Calculated properties

Formula	Case	Theory	Remark	Core-electron binding energy shift ΔCEBE of O 1s from the O mean in the defect-free film [eV]
a-InGaZnO4 at a low density of 5.24 g/cm³	O atom (neighbours Ga at 1.83 Å (which has 4 O), In at 1.99 Å (4 O), Zn at 2.04 Å (4 O); 2.85 Å from the defect) at an O vacancy (charge 0; the missing O was bonded to 2 In and 1 Zn; nearest metals In at 1.8 Å, Zn at 2.1 Å, In at 2.5 Å, Ga at 3.1 Å and Ga at 3.6 Å)	r2SCAN ΔSCF	not checked against measurements; a learned potential made the glass	-0.12